First-principles data

| compound | symmetry | functional | result |
|---|---|---|---|
| Fe10ZnAl5 | I422 | r2SCAN | average Bader volume per Fe atom 14.8 Å^3; average Bader volume per Zn atom 15.7 Å^3; average Bader volume per Al atom 7.8 Å^3 |
| CsRb3Hg4Br12 | R32 | r2SCAN+rVV10 | average Bader volume per Cs atom 40.6 Å^3; average Bader volume per Rb atom 28.7 Å^3; average Bader volume per Hg atom 30.1 Å^3; average Bader volume per Br atom 44.2 Å^3 |
| CuAl | P4/nmm | r2SCAN | average Bader volume per Cu atom 16.8 Å^3; average Bader volume per Al atom 9.7 Å^3 |
| tetragonal AuAg6Sb | P4/mmm | r2SCAN | average Bader volume per Ag atom 17.3 Å^3; average Bader volume per Au atom 20.4 Å^3; average Bader volume per Sb atom 22.3 Å^3 |
| CdZnF4 | I41/a | r2SCAN | average Bader volume per Cd atom 13.2 Å^3; average Bader volume per Zn atom 9.5 Å^3; average Bader volume per F atom 12.8 Å^3 |
| monoclinic ZnZr2Mg | Cm | r2SCAN | average Bader volume per Mg atom 7.0 Å^3; average Bader volume per Zr atom 24.7 Å^3; average Bader volume per Zn atom 24.4 Å^3 |
| orthorhombic AlNi5Y | Pnma | r2SCAN | average Bader volume per Y atom 13.5 Å^3; average Bader volume per Ni atom 14.1 Å^3; average Bader volume per Al atom 8.2 Å^3 |
| Ca3GaAl | Cmcm | r2SCAN | average Bader volume per Ca atom 17.8 Å^3; average Bader volume per Ga atom 43.7 Å^3; average Bader volume per Al atom 45.2 Å^3 |